Calculated properties

When an O atom (bonded to 2 In and 1 Ga; to 2 In and 2 Ga without the defect; 3.72 Å from the defect) at interstitial H (charge +1; as a hydroxyl; nearest metals Ga at 2.3 Å, In at 2.6 Å, Ga at 2.6 Å, Zn at 2.7 Å and Ga at 2.9 Å) in a-InGaZnO4 is calculated with LAK on r²SCAN geometries (remark: such values missed their lab check; a learned potential made the glass), the quadrupole coupling C_Q of ¹⁷O is 3.26 MHz.
We ran r2SCAN on an O atom (bonded to 3 Ga; 3.01 Å from the defect) at an O vacancy (charge +2; the missing O was bonded to 1 Ga and 2 Zn; nearest metals Zn at 2.4 Å, Zn at 2.6 Å, Ga at 2.8 Å, Ga at 3.4 Å and Ga at 3.4 Å) in amorphous indium gallium zinc oxide with an atomic ratio of In:Ga:Zn = 1:3:2 (remark: such values missed their lab check; a learned potential made the glass) and found that its quadrupole coupling C_Q of ¹⁷O is 6.24 MHz and its field-gradient asymmetry η is 0.35.
When an O atom (bonded to 3 In and 1 Ga; 3.41 Å from the defect) at interstitial H (charge +1; as a hydroxyl; nearest metals In at 2.6 Å, In at 2.6 Å, Ga at 2.7 Å, In at 3.1 Å and Zn at 3.2 Å) in amorphous indium gallium zinc oxide with an atomic ratio of In:Ga:Zn = 10:1:1 is calculated with LAK on r²SCAN geometries (remark: such values missed their lab check; a learned potential made the glass), the quadrupole coupling C_Q of ¹⁷O is 2.06 MHz.
We ran LAK on r²SCAN geometries on an O atom (bonded to 1 In and 2 Ga; 3.38 Å from the defect) at an O vacancy (charge 0; the missing O was bonded to 1 In, 1 Ga and 2 Zn; nearest metals In at 1.5 Å, Ga at 1.8 Å, Zn at 1.8 Å, Zn at 2.8 Å and Ga at 3.7 Å) in amorphous In-Ga-Zn oxide (In:Ga:Zn = 2:1:1) (remark: such values missed their lab check; a learned potential made the glass; the sign means little, as η is near 1) and found that its quadrupole coupling C_Q of ¹⁷O is 4.59 MHz.